DFT results

Q: What does PBEsol on HSE06 geometries give for an aluminum interstitial in sapphire (Al2O3) (charge +2, spin 1/2, about C3 symmetry, nucleus: Al with 6 O at 1.91 to 1.99 Å and 1 Al at 2.25 Å, part of the defect, 2.25 Å from the atom with the most spin) (remark: this charge is never the stable one; the isotropic part lacks core polarization)?
A: The ²⁷Al Fermi contact coupling A_iso is 573 MHz and the b(²⁷Al) = (A_∥ − A_iso)/2 is 23.9 MHz.

Task: estimate the CCSD(T)//PBE0-D3(BJ) result for the gas-phase reaction Y(NEtMe)3 → Y(NHMe)(NEtMe)2 + C2H4 (remark: not checked against measurements).
Answer: ΔH(298 K) of reaction 79.8 kJ mol⁻¹

Q: What does r2SCAN+rVV10 give for a surface Al atom (bonded to 6 Ni and 4 Al, and to C of the adsorbate; level with the adsorbate-free surface's top heavy atom; one of 2 alike) beside reacted CF2 (split into CF (on Al and Ni) and F (on Al)) on clean (110)-oriented NiAl surface (coverage = 1.08/nm2) (remark: other products may be lower)?
A: The smallest bond length d(Al–Ni) is 2.44 Å, the max. Al-Ni bond distance is 2.59 Å, the shortest Al–Al bond is 2.85 Å, the largest bond length d(Al–Al) is 2.97 Å and the Al–C(ads) bond length is 2.15 Å.

Task: estimate the DD-RSH-CAM result for a substitutional chromium impurity at the tantalum site in anosovite-type Ta3N5 (8f position, CN = 6 (N), average neighbour distance 2.09 Å).
Answer: shortest Cr–N bond length, q = +1 1.82 Å, Δr(Cr) from the lattice site, q = +1 0.05 Å, shortest Cr–N bond length, q = 0 1.71 Å, Δr(Cr) from the lattice site, q = 0 0.11 Å, shortest Cr–N bond length, q = -1 1.88 Å and Δr(Cr) from the lattice site, q = -1 0.09 Å

Q: What does DFT (r2SCAN) give for the jump of one host Ru atom into a neighboring Ru vacancy in Ru2Al3 (I4/mmm) (3.02 Å jump with fractional vector 0, 0, -0.21) (remark: not checked against measurements)?
A: The saddle-point energy relative to the initial state is 2.15 eV.

Task: estimate the r2SCAN+rVV10 result for CoCp2 adsorbed on bare cubic TaN(100), distorted (coverage 0.65 per nm², intact) (remark: this method missed its lab check; the program warned about an electronic state; partly dissociated, with a bond stretched by over 18%; the thin slab distorts; the surface is metastable, as it has a lower form).
Answer: adsorbate binding energy E_b (more negative = stronger binding) -2.11 eV

Task: estimate the DFT-PBEsol result for S-for-Si substitution at the Si-terminated CoSi2(111)/N-terminated TaN(0001) (WC-type) CSL interface (areal solute density 1/0.86 nm⁻², commensurate 7:12 surface cells, θ = 10.9°, ε(TaN) = -2.2%, -2.2%) (remark: not checked against measurements; an idealized interface, with no sites tried inside the TaN; a lower structure may exist; the clean interface may be only metastable).
Answer: segregation energy at the most stable site, relative to a substitutional site in bulk CoSi2 (negative = favorable segregation) -0.49 eV

Q: What does B2GP-PLYP-D3(BJ)//ωB97X-D3(BJ) give for the gas-phase ion-pair formation e⁻ + SiH2(NEt2)2 → SiH(NEt2)2⁺ + H⁻ + e⁻ (remark: not checked against measurements)?
A: The thermodynamic threshold energy at 0 K is 8.44 eV.

Task: estimate the r2SCAN+rVV10 result for the reaction SiHCl3(g) → SiCl3* + H* (dissociative adsorption) at the two atoms of the upper terrace's last dimer (bare Si and bare Si) on clean vicinal Si(001)-2×1 with rebonded SB steps (cell cross-section 4.73 nm² parallel to the surface) (remark: this method missed its lab check on barriers; the steps were kept buckled, though a level form with spins is lower in some methods).
Answer: transition-state energy relative to the adsorbed state 0.47 eV, ΔE_TS with reactants at infinite separation as reference 0.03 eV, reverse activation barrier E_a(rev) 2.36 eV and overall barrier height, largest energy difference between any state and a later, higher one 0.47 eV

Q: What does DFT (r2SCAN) give for the (0001) surface plane of SiC (No. 186) (4H polytype, 20.1 Å slab, relaxed in the 1×1 cell, cut between atomic planes 1.89 Å apart, with Si outermost on one side and C on the other, on the side cut with Si outermost, for the C atom 0.61 Å below the outermost atom) (remark: may depend on the slab's thickness)?
A: The out-of-plane displacement Δz from the bulk site (positive outward) is 0.01 Å, the in-plane displacement from the bulk position is 0.00 Å, the QTAIM atomic charge is -2.74 e, the closest C-Si contact is 1.879 Å and the on-site magnetic moment m is 0.09 Bohr magnetons.

Q: What does harmonic transition-state theory on optB88-vdW//rev-vdW-DF2 give for the reaction TiBr4* + Si* → TiBr3* + SiBr* on Si/Ti-terminated C54-TiSi2(131) (axes a < b < c) (remark: the same calculation in rev-vdW-DF2 missed its lab check on barriers)?
A: The log10 of the forward rate constant in s⁻¹ at 200 °C, per site at unit coverages is 1.6, the log10 of the forward rate constant in s⁻¹ at 300 °C, per site at unit coverages is 3.6, the log10 of the forward rate constant in s⁻¹ at 400 °C, per site at unit coverages is 5.0 and the log10 of the backward rate constant in site⁻¹ s⁻¹ at 300 °C and unit coverages is 6.5.

Task: estimate the RPBE//rev-vdW-DF2 result for the reaction Sc(cyclo[CCHCHCHCH])Cp2* → ScCp2* + cyclo[CCHCHCHCH]* on Al/Sc-terminated Al3Sc(111) (remark: this method puts whole depositions too far uphill; the surface itself rearranges).
Answer: ΔE_rxn (species adsorbed separately) 0.07 eV